Cp adsorbed on Si-terminated NbSi2(10-12) by rev-vdW-DF2 → shortest bond from adsorbate C to surface Nb 2.63 Å, shortest bond from adsorbate C to surface Si 1.95 Å, longest C-C bond length within the adsorbate 1.50 Å